La8O8STe3 [P4/mmm] / GGA-PBEsol / energy of formation: -3.10 eV/atom
SrMgZnN2 [P2/c] / GGA-PBE / hole mass (harmonic mean over directions): 0.361 m_e
SrPbHfTiO6 [I-4] / GGA-PBEsol / lattice constant a: 5.619 Å / lattice constant c: 8.062 Å / density: 8.053 g/cm³ / mean distance to the nearest neighbour: 2.104 Å / shortest distance from O to its first shell of neighbours: 1.961 Å / longest distance from O to its first shell of neighbours: 2.064 Å
CdI2-type PtSe2, uniaxially strained by -2% along [1-100] / PBE+D3(BJ) / mean transverse strain: 0.819 %
GeSc2Te4 [R-3m] / GGA-PBEsol / density: 5.532 g/cm³ / mean distance to the nearest neighbour: 2.797 Å / lattice constant a: 3.861 Å / lattice constant c: 46.94 Å / mean distance from the Sc site to its 6 nearest neighbours: 3.232 Å
Al7GaN4P4 [Pm], at 2 GPa / GGA-PBE / theoretical band gap: 0.00 eV
Cu2SSe [P3m1] / SevenNet-0 (machine-learned potential) / energy of formation: -0.17 eV/atom
TaGe [F-43m] / r²SCAN / volume: 24.6 Å³/atom
GeS, sheet, biaxial strain ε∥ = +1.2% / LDA / hole mass (harmonic mean over directions): 0.613 m_e
TaNb2Ru9 [Cmmm], +0.8% biaxial strain in the (100) plane / r²SCAN / density of states within about 0.4 eV of the Fermi level: 1.099 states/eV per atom / energy relative to the unstrained cell: 2.961 meV/atom / mean in-plane stress, positive in tension: 4.330 GPa
ordered In0.5Al1.5O3 [R3] / GGA-PBE / hole mass (harmonic mean over directions): 2.241 m_e
SrCeO3 [P3m1], +2.4% biaxial strain in the (0001) plane / GGA-PBE / static permittivity: 37.8
AgZr2 [I4/mmm] / AM05 (remark: doubtful: it includes the strain energy of another functional's geometry) / energy relative to the Cmmm structure: -151.2 meV/atom
LiPd2Sn [Fm-3m] / r²SCAN / density of states within about 0.2 eV of the Fermi level: 0.380 states/eV per atom / mean Fermi velocity: 9.125 10⁵ m/s
Sn2Ge3Se2Te3 [Cm] / PET-OMAD-S (machine-learned potential) / volume: 26.6 Å³/atom
ordered Al0.75In0.25 [I4/mmm], ε_biax = +2% in the (001) plane / PET-OMat-S (machine-learned potential) / volume: 19.6 Å³/atom